optB86b-vdW on r²SCAN geometries gives Ag impurity in V₂N (No. 162) (rich limits set by the pure elements or spontaneous vacancies, ignoring other compounds) (remark: the same calculation in r2SCAN missed its lab check) an activation energy for V-vacancy-mediated diffusion at equilibrium under V-rich conditions, referenced to the most stable site of 5.06 eV and an equilibrium activation energy Q for diffusion via V vacancies in the N-rich limit, measured from its lowest-energy site of 3.42 eV. PBEsol on r²SCAN geometries gives Ta impurity in VN (No. 187) (rich limits set by the pure elements or spontaneous vacancies, ignoring other compounds) (remark: the same calculation in r2SCAN missed its lab check) an activation energy for V-vacancy-mediated diffusion at equilibrium under V-rich conditions, referenced to the most stable site of 7.40 eV and an equilibrium activation energy Q for diffusion via V vacancies in the N-rich limit, measured from its lowest-energy site of 4.64 eV.